Relaxed structures from a DFT study of interstitial Mo at the Frank partial of vacancy type in Si (Fd-3m)

They can include metastable forms and reference structures, such as a clean host or a free molecule. Learned potentials proposed many of the starting structures, and made any amorphous part.

The defect in the dipole's cell (MoSi616, charge -1, net moment 1 μB), relaxed in r2SCAN:
617
Lattice="21.269 -20.057 -2.2998 19.0102 20.057 1.6686 0 0 15.3992" pbc="T T T"
Si 34.025 -6.14 -0.56
Si 34.055 -3.763 -0.564
Si 36.259 -2.823 -0.588
Si 36.301 -0.423 -0.607
Si 31.842 -7.133 -0.53
Si 29.526 -3.552 -0.532
Si 22.978 -11.06 -0.356
Si 29.685 -10.642 -0.433
Si 25.205 -10.212 -0.385
Si 25.238 -7.867 -0.388
Si 20.748 -7.275 -0.354
Si 27.415 -6.921 -0.427
Si 20.776 -4.96 -0.354
Si 27.412 -4.586 -0.426
Si 22.986 -4.169 -0.371
Si 22.997 -1.87 -0.352
Si 18.654 -1.135 -0.38
Si 25.173 -1.068 -0.389
Si 18.356 -17.29 -0.323
Si 20.638 -16.536 -0.332
Si 20.68 -14.188 -0.329
Si 22.939 -13.407 -0.35
Si 16.118 -13.321 -0.291
Si 16.169 -10.95 -0.286
Si 18.456 -10.331 -0.32
Si 18.503 -8.007 -0.332
Si 14.018 -6.858 -0.287
Si 14.047 -4.528 -0.324
Si 16.357 -4.159 -0.342
Si 24.972 1.19 -0.262
Si 11.74 -9.671 -0.183
Si 11.724 -7.289 -0.153
Si 7.333 -6.017 -0.072
Si 7.373 -3.61 -0.031
Si 9.65 -2.873 -0.037
Si 0.53 0.388 0.043
Si 2.783 -0.376 0.06
Si 7.294 0.437 0.145
Si 9.535 -0.35 0.255
Si 29.292 1.214 0.432
Si 30.783 -0.482 1.169
Si 13.21 -1.367 1.271
Si 33.077 -0.596 1.287
Si 39.668 -0.385 1.335
Si 37.42 0.38 1.329
Si 30.313 3.278 1.291
Si 30.722 -6.447 1.427
Si 30.734 -4.057 1.413
Si 32.929 -3.013 1.363
Si 15.492 -1.142 1.425
Si 32.714 3.632 1.362
Si 32.844 6.075 1.412
Si 26.359 -10.911 1.537
Si 28.548 -9.932 1.502
Si 28.584 -7.553 1.496
Si 24.12 -7.137 1.546
Si 26.351 -3.852 1.538
Si 19.724 -1.905 1.529
Si 15.454 1.121 1.525
Si 28.499 7.489 1.523
Si 28.483 9.846 1.545
Si 21.8 -17.291 1.593
Si 24.066 -16.498 1.583
Si 17.256 -14.131 1.624
Si 24.092 -14.139 1.574
Si 19.54 -13.43 1.601
Si 26.328 -13.282 1.55
Si 19.589 -11.087 1.6
Si 21.846 -10.319 1.574
Si 15.091 -10.074 1.648
Si 21.891 -7.981 1.57
Si 15.108 -7.73 1.631
Si 17.402 -7.226 1.595
Si 17.444 -4.927 1.58
Si 24.152 -4.798 1.554
Si 19.67 -4.211 1.569
Si 12.969 -3.645 1.6
Si 26.265 -1.514 1.618
Si 21.891 -1.137 1.558
Si 21.828 1.165 1.628
Si 17.564 1.94 1.596
Si 23.909 4.223 1.636
Si 26.221 7.003 1.62
Si 24.046 11.024 1.622
Si 24.066 13.378 1.636
Si 12.816 -10.615 1.721
Si 23.99 1.944 1.686
Si 17.352 4.215 1.676
Si 12.759 4.389 1.744
Si 26.177 4.679 1.66
Si 19.545 5.007 1.659
Si 19.526 7.314 1.675
Si 14.971 7.776 1.719
Si 21.757 8.059 1.651
Si 15.003 10.133 1.728
Si 21.771 10.377 1.655
Si 17.224 11.029 1.695
Si 17.254 13.381 1.701
Si 19.505 14.189 1.676
Si 19.533 16.538 1.688
Si 21.805 17.301 1.675
Si 8.391 -6.943 1.842
Si 10.646 -6.341 1.798
Si 10.66 -3.928 1.845
Si 12.782 6.762 1.762
Si 10.545 10.532 1.784
Si 3.947 -3.531 1.925
Si 6.222 -2.785 1.911
Si 10.675 3.123 1.942
Si 6.193 3.646 1.947
Si 6.202 6.034 1.922
Si 8.388 7.018 1.889
Si 6.168 -0.379 2.044
Si 3.924 0.409 1.998
Si 3.951 2.798 1.959
Si 28.01 0.059 2.108
Si 10.566 0.663 2.238
Si 12.623 -0.128 3.139
Si 29.787 -0.989 3.213
Si 36.291 -0.416 3.25
Si 34.058 0.371 3.227
Si 31.856 -7.149 3.348
Si 34.025 -6.125 3.307
Si 34.045 -3.738 3.301
Si 36.255 -2.816 3.266
Si 33.916 2.801 3.27
Si 36.204 3.555 3.27
Si 29.685 -10.643 3.424
Si 27.446 -6.864 3.435
Si 29.586 -3.37 3.364
Si 16.519 -1.896 3.359
Si 18.675 -1.14 3.445
Si 14.241 1.57 3.442
Si 29.535 4.122 3.377
Si 29.569 6.509 3.422
Si 31.831 7.052 3.363
Si 18.358 -17.286 3.528
Si 20.64 -16.533 3.519
Si 20.684 -14.183 3.523
Si 22.945 -13.399 3.502
Si 22.987 -11.049 3.496
Si 18.453 -10.338 3.531
Si 25.217 -10.19 3.468
Si 18.491 -8.017 3.519
Si 25.257 -7.836 3.468
Si 20.732 -7.293 3.497
Si 20.749 -4.982 3.496
Si 14.048 -4.533 3.523
Si 27.473 -4.504 3.464
Si 16.359 -4.161 3.503
Si 22.953 -4.207 3.484
Si 22.86 -1.918 3.511
Si 24.987 -1.103 3.534
Si 18.615 1.159 3.501
Si 20.766 1.935 3.543
Si 25.135 7.84 3.545
Si 25.138 10.177 3.541
Si 27.41 10.741 3.486
Si 16.137 -13.322 3.563
Si 16.169 -10.955 3.566
Si 14.016 -6.865 3.562
Si 27.263 3.727 3.556
Si 13.965 3.847 3.642
Si 20.64 4.241 3.576
Si 16.151 4.8 3.611
Si 22.842 4.978 3.57
Si 16.141 7.125 3.635
Si 22.861 7.28 3.568
Si 18.36 7.99 3.605
Si 18.376 10.323 3.614
Si 20.624 11.111 3.584
Si 20.653 13.449 3.595
Si 16.109 14.114 3.633
Si 22.926 14.168 3.567
Si 16.132 16.478 3.637
Si 18.382 17.295 3.619
Si 11.738 -9.688 3.667
Si 11.722 -7.3 3.695
Si 24.944 1.164 3.656
Si 11.645 7.449 3.702
Si 11.683 9.831 3.706
Si 13.862 10.837 3.665
Si 13.893 13.207 3.669
Si 7.332 -6.011 3.778
Si 7.372 -3.606 3.819
Si 9.65 -2.872 3.812
Si 27.23 1.407 3.844
Si 9.532 6.291 3.814
Si 2.782 -0.373 3.914
Si 0.53 0.39 3.9
Si 7.335 2.868 3.876
Si 9.525 3.868 3.861
Si 7.294 0.439 3.994
Si 9.536 -0.349 4.104
Si 13.226 -1.371 5.117
Si 32.966 -0.476 5.136
Si 30.745 0.292 5.055
Si 32.897 -2.927 5.208
Si 39.661 -0.383 5.191
Si 37.409 0.383 5.185
Si 30.552 2.918 5.216
Si 32.823 3.647 5.236
Si 30.723 -6.422 5.283
Si 30.749 -4.018 5.272
Si 15.512 -1.144 5.269
Si 32.871 6.079 5.271
Si 21.795 -17.29 5.447
Si 24.063 -16.496 5.436
Si 24.093 -14.136 5.426
Si 26.328 -13.277 5.402
Si 26.361 -10.904 5.39
Si 21.844 -10.323 5.426
Si 28.549 -9.922 5.355
Si 21.881 -7.988 5.421
Si 28.591 -7.538 5.353
Si 17.391 -7.236 5.446
Si 24.109 -7.145 5.399
Si 17.431 -4.938 5.431
Si 24.122 -4.814 5.412
Si 19.654 -4.223 5.423
Si 26.31 -3.869 5.401
Si 12.972 -3.648 5.447
Si 19.673 -1.917 5.391
Si 21.824 -1.147 5.435
Si 15.47 1.119 5.359
Si 17.584 1.934 5.422
Si 26.227 6.953 5.449
Si 28.51 7.425 5.365
Si 28.489 9.803 5.388
Si 17.262 -14.132 5.484
Si 19.543 -13.431 5.456
Si 19.587 -11.089 5.453
Si 15.084 -10.087 5.5
Si 15.099 -7.741 5.482
Si 26.117 -1.561 5.516
Si 21.756 1.154 5.49
Si 17.35 4.208 5.52
Si 23.917 4.199 5.49
Si 26.205 4.617 5.472
Si 19.539 5.001 5.503
Si 19.525 7.309 5.519
Si 21.755 8.055 5.494
Si 21.77 10.375 5.5
Si 17.223 11.03 5.546
Si 24.042 11.029 5.465
Si 24.065 13.383 5.482
Si 19.504 14.191 5.526
Si 19.533 16.54 5.541
Si 21.803 17.305 5.526
Si 12.808 -10.63 5.574
Si 10.646 -6.343 5.645
Si 23.904 1.92 5.562
Si 12.76 4.388 5.593
Si 12.782 6.761 5.613
Si 14.971 7.774 5.571
Si 15.003 10.131 5.583
Si 17.254 13.382 5.553
Si 8.393 -6.949 5.682
Si 10.662 -3.928 5.692
Si 8.388 7.017 5.743
Si 10.551 10.521 5.651
Si 3.947 -3.528 5.773
Si 6.221 -2.779 5.759
Si 3.925 0.411 5.849
Si 3.947 2.799 5.81
Si 10.676 3.122 5.791
Si 6.191 3.647 5.799
Si 6.201 6.035 5.774
Si 6.169 -0.375 5.894
Si 27.718 0.155 5.862
Si 10.572 0.662 6.086
Si 29.685 -0.702 6.923
Si 12.633 -0.127 6.98
Si 34.018 -6.095 7.147
Si 34.026 -3.693 7.139
Si 29.581 -3.193 7.143
Si 36.25 -2.809 7.116
Si 36.267 -0.411 7.105
Si 34.023 0.38 7.089
Si 36.228 3.556 7.139
Si 31.857 -7.137 7.194
Si 16.512 -1.898 7.222
Si 33.953 2.806 7.159
Si 29.573 3.991 7.202
Si 29.58 6.425 7.248
Si 31.827 7.033 7.216
Si 22.99 -11.043 7.348
Si 29.688 -10.64 7.272
Si 25.222 -10.177 7.319
Si 25.266 -7.817 7.318
Si 27.457 -6.824 7.284
Si 27.495 -4.445 7.305
Si 22.935 -4.215 7.346
Si 18.666 -1.142 7.322
Si 14.256 1.568 7.28
Si 27.411 10.73 7.318
Si 18.355 -17.287 7.402
Si 20.64 -16.532 7.381
Si 20.685 -14.182 7.379
Si 22.946 -13.395 7.355
Si 16.128 -13.328 7.418
Si 16.163 -10.961 7.419
Si 18.447 -10.344 7.382
Si 18.483 -8.023 7.371
Si 20.724 -7.3 7.35
Si 14.013 -6.867 7.413
Si 20.735 -4.991 7.351
Si 14.045 -4.535 7.374
Si 16.355 -4.163 7.357
Si 22.795 -1.93 7.388
Si 24.904 -1.11 7.443
Si 18.578 1.156 7.357
Si 20.717 1.935 7.404
Si 27.266 3.723 7.393
Si 20.629 4.241 7.421
Si 22.832 4.977 7.408
Si 22.856 7.279 7.41
Si 25.131 7.835 7.364
Si 18.36 7.987 7.45
Si 25.136 10.173 7.371
Si 20.623 11.11 7.43
Si 20.654 13.448 7.442
Si 22.925 14.173 7.413
Si 11.735 -9.689 7.514
Si 11.719 -7.301 7.544
Si 24.85 1.159 7.537
Si 13.967 3.842 7.488
Si 16.153 4.794 7.457
Si 16.144 7.119 7.481
Si 18.378 10.32 7.461
Si 13.864 10.838 7.52
Si 13.896 13.211 7.525
Si 16.111 14.117 7.486
Si 16.13 16.483 7.489
Si 18.381 17.297 7.472
Si 7.331 -6.006 7.616
Si 11.649 7.441 7.557
Si 11.69 9.821 7.565
Si 7.372 -3.603 7.663
Si 9.651 -2.872 7.659
Si 0.532 0.391 7.749
Si 27.125 1.425 7.706
Si 7.336 2.867 7.726
Si 9.527 3.866 7.711
Si 9.534 6.288 7.665
Si 2.784 -0.374 7.764
Si 7.297 0.439 7.843
Si 9.539 -0.35 7.952
Si 13.219 -1.365 8.967
Si 32.865 -0.466 8.98
Si 39.663 -0.384 9.036
Si 30.603 0.336 8.967
Si 37.412 0.384 9.027
Si 30.705 -6.381 9.099
Si 30.712 -3.952 9.072
Si 32.875 -2.913 9.059
Si 15.502 -1.142 9.124
Si 30.522 2.931 9.136
Si 32.805 3.64 9.105
Si 32.861 6.072 9.134
Si 26.362 -10.9 9.238
Si 28.549 -9.916 9.198
Si 28.589 -7.529 9.196
Si 24.11 -7.137 9.248
Si 15.457 1.121 9.216
Si 28.507 7.418 9.179
Si 28.487 9.799 9.215
Si 21.804 -17.291 9.298
Si 24.069 -16.495 9.286
Si 17.248 -14.14 9.341
Si 24.095 -14.135 9.276
Si 19.533 -13.435 9.308
Si 26.33 -13.274 9.25
Si 19.584 -11.093 9.303
Si 21.841 -10.322 9.276
Si 21.882 -7.986 9.271
Si 15.1 -7.737 9.334
Si 17.391 -7.234 9.299
Si 17.431 -4.935 9.285
Si 24.131 -4.803 9.263
Si 19.653 -4.221 9.281
Si 26.323 -3.849 9.252
Si 12.971 -3.643 9.297
Si 19.684 -1.915 9.27
Si 21.837 -1.143 9.337
Si 21.712 1.156 9.347
Si 17.566 1.937 9.282
Si 23.901 4.21 9.329
Si 26.176 4.67 9.274
Si 26.214 6.99 9.273
Si 21.751 8.059 9.337
Si 21.769 10.378 9.345
Si 24.04 11.033 9.3
Si 24.064 13.385 9.324
Si 12.807 -10.623 9.425
Si 15.081 -10.082 9.35
Si 26.109 -1.541 9.386
Si 23.843 1.932 9.436
Si 17.348 4.212 9.371
Si 12.764 4.378 9.441
Si 19.537 5.006 9.351
Si 19.522 7.312 9.367
Si 14.976 7.766 9.419
Si 15.011 10.122 9.429
Si 17.228 11.026 9.395
Si 17.259 13.38 9.402
Si 19.508 14.189 9.376
Si 19.535 16.539 9.39
Si 21.805 17.303 9.377
Si 8.39 -6.934 9.52
Si 10.646 -6.337 9.492
Si 10.661 -3.925 9.541
Si 12.789 6.748 9.462
Si 10.552 10.528 9.497
Si 3.95 -3.534 9.623
Si 6.224 -2.785 9.609
Si 10.677 3.118 9.64
Si 6.193 3.647 9.648
Si 6.203 6.036 9.623
Si 8.39 7.019 9.591
Si 6.172 -0.38 9.743
Si 3.929 0.41 9.698
Si 3.949 2.799 9.659
Si 27.635 0.246 9.752
Si 10.569 0.66 9.937
Si 12.627 -0.127 10.836
Si 29.546 -0.783 10.857
Si 36.264 -0.416 10.933
Si 34.015 0.373 10.902
Si 31.851 -7.142 11.004
Si 34.021 -6.119 10.976
Si 34.033 -3.729 10.962
Si 29.544 -3.237 10.982
Si 36.249 -2.817 10.959
Si 36.188 3.547 11.006
Si 29.688 -10.645 11.111
Si 27.446 -6.842 11.13
Si 16.505 -1.893 11.076
Si 14.25 1.568 11.142
Si 33.891 2.796 11.05
Si 29.512 4.082 11.067
Si 29.555 6.479 11.084
Si 31.812 7.043 11.069
Si 27.405 10.754 11.142
Si 18.359 -17.289 11.242
Si 20.642 -16.534 11.226
Si 20.684 -14.183 11.226
Si 22.945 -13.397 11.203
Si 22.988 -11.046 11.196
Si 18.44 -10.348 11.231
Si 25.218 -10.183 11.167
Si 18.487 -8.023 11.22
Si 25.262 -7.826 11.165
Si 20.73 -7.293 11.2
Si 20.75 -4.982 11.201
Si 14.046 -4.526 11.224
Si 27.477 -4.474 11.163
Si 16.356 -4.159 11.209
Si 22.953 -4.197 11.202
Si 18.655 -1.136 11.18
Si 18.563 1.162 11.217
Si 27.21 3.822 11.182
Si 25.118 7.869 11.194
Si 25.13 10.198 11.212
Si 16.09 -13.348 11.266
Si 16.153 -10.972 11.267
Si 14.018 -6.856 11.262
Si 22.898 -1.906 11.267
Si 20.697 1.945 11.264
Si 13.967 3.843 11.342
Si 20.628 4.251 11.271
Si 16.154 4.794 11.311
Si 22.83 4.992 11.255
Si 16.146 7.119 11.334
Si 22.85 7.292 11.256
Si 18.364 7.987 11.303
Si 18.381 10.319 11.313
Si 20.628 11.108 11.281
Si 20.656 13.446 11.293
Si 16.113 14.115 11.331
Si 22.93 14.164 11.265
Si 16.13 16.481 11.333
Si 18.382 17.295 11.319
Si 11.738 -9.667 11.361
Si 11.724 -7.286 11.393
Si 25.04 -1.105 11.399
Si 24.825 1.164 11.377
Si 11.652 7.434 11.399
Si 11.695 9.812 11.403
Si 13.867 10.836 11.357
Si 13.898 13.21 11.354
Si 7.334 -6.017 11.472
Si 7.373 -3.61 11.516
Si 9.651 -2.873 11.511
Si 9.536 6.285 11.511
Si 2.787 -0.376 11.611
Si 0.536 0.39 11.595
Si 27.061 1.558 11.596
Si 7.337 2.865 11.574
Si 9.527 3.863 11.559
Si 7.296 0.436 11.693
Si 9.537 -0.351 11.803
Si 13.211 -1.366 12.821
Si 33.087 -0.615 12.844
Si 30.714 -6.434 12.925
Si 30.715 -4.027 12.896
Si 32.915 -3.024 12.913
Si 39.662 -0.385 12.877
Si 30.858 -0.11 12.851
Si 37.409 0.38 12.866
Si 28.549 -9.934 13.042
Si 28.585 -7.557 13.035
Si 15.493 -1.141 12.978
Si 30.187 2.95 13.043
Si 32.606 3.571 12.963
Si 32.811 6.03 12.98
Si 28.481 7.518 12.993
Si 28.477 9.866 13.048
Si 21.804 -17.293 13.144
Si 24.069 -16.499 13.133
Si 24.094 -14.14 13.123
Si 26.329 -13.282 13.097
Si 19.588 -11.086 13.149
Si 26.36 -10.912 13.084
Si 21.848 -10.311 13.123
Si 21.902 -7.969 13.117
Si 17.404 -7.221 13.147
Si 24.133 -7.106 13.094
Si 17.441 -4.925 13.134
Si 24.188 -4.757 13.103
Si 19.664 -4.212 13.128
Si 26.368 -3.712 13.086
Si 12.969 -3.644 13.149
Si 19.693 -1.908 13.113
Si 15.458 1.122 13.076
Si 17.569 1.94 13.149
Si 26.166 4.763 13.094
Si 26.195 7.066 13.115
Si 17.246 -14.138 13.178
Si 19.533 -13.431 13.152
Si 15.099 -10.056 13.197
Si 15.113 -7.717 13.181
Si 26.617 -1.333 13.171
Si 21.846 -1.133 13.168
Si 21.7 1.167 13.202
Si 17.35 4.214 13.226
Si 23.907 4.232 13.177
Si 19.541 5.007 13.208
Si 19.527 7.313 13.223
Si 21.757 8.061 13.194
Si 21.771 10.378 13.2
Si 17.228 11.026 13.245
Si 24.046 11.022 13.163
Si 17.259 13.379 13.25
Si 24.067 13.377 13.181
Si 19.509 14.187 13.225
Si 19.536 16.537 13.238
Si 21.807 17.3 13.225
Si 12.829 -10.584 13.271
Si 10.646 -6.339 13.346
Mo 28.693 0.585 13.31
Si 23.826 1.953 13.268
Si 12.762 4.384 13.294
Si 12.787 6.755 13.313
Si 14.975 7.771 13.267
Si 15.008 10.128 13.275
Si 10.551 10.525 13.324
Si 8.392 -6.944 13.384
Si 10.66 -3.927 13.394
Si 8.39 7.015 13.435
Si 3.95 -3.535 13.474
Si 6.224 -2.788 13.46
Si 3.928 0.408 13.546
Si 3.952 2.797 13.508
Si 10.676 3.12 13.491
Si 6.195 3.645 13.496
Si 6.204 6.033 13.47
Si 6.171 -0.381 13.593
Si 10.565 0.662 13.787
Si 27.127 1.816 14.621
Si 29.64 -1.255 14.689
Si 12.621 -0.125 14.688
Si 34.066 0.359 14.784
Si 33.886 2.79 14.832
Si 36.184 3.548 14.831
Si 29.489 4.409 14.832
Si 16.503 -1.894 14.922
Si 29.543 6.707 14.922
Si 31.831 7.095 14.906
Si 14.243 1.57 14.995
Si 27.409 10.739 15.018
Si 18.581 1.163 15.08
Si 20.722 1.943 15.135
Si 27.221 4.05 15.064
Si 20.638 4.249 15.127
Si 22.841 4.995 15.109
Si 22.856 7.293 15.118
Si 25.131 7.846 15.087
Si 25.136 10.181 15.086
Si 20.628 11.108 15.134
Si 20.656 13.446 15.145
Si 22.93 14.164 15.117
Si 13.966 3.846 15.194
Si 16.153 4.8 15.163
Si 16.144 7.125 15.185
Si 11.646 7.447 15.249
Si 18.363 7.989 15.155
Si 11.684 9.829 15.249
Si 18.38 10.321 15.164
Si 13.863 10.837 15.205
Si 13.894 13.208 15.201
Si 16.109 14.113 15.178
Si 16.13 16.478 15.179
Si 18.382 17.294 15.166
Si 7.336 2.867 15.425
Si 9.526 3.867 15.41
Si 9.533 6.29 15.361
